{"compound": "Cu2CdSiTe2S2", "space_group": "Fmm2", "method": "r²SCAN", "elastic constant C11 [GPa]": 101, "elastic constant C12 [GPa]": 31.5, "elastic constant C13 [GPa]": 55.0, "elastic constant C22 [GPa]": 112, "elastic constant C23 [GPa]": 47.2, "elastic constant C33 [GPa]": 81.2}
{"compound": "ScNi9Zn2", "space_group": "P4/mmm", "method": "r²SCAN", "unscreened plasma frequency [eV]": 3.85, "√⟨v_F²⟩ [×10⁵ m/s]": 3.10, "product of resistivity and mean free path [×10⁻¹⁶ Ω m²]": 12.4, "lowest plasma frequency ωp [eV]": 3.10, "Drude plasma energy (maximum over directions) [eV]": 4.18, "best-axis ρλ [×10⁻¹⁶ Ω m²]": 10.4}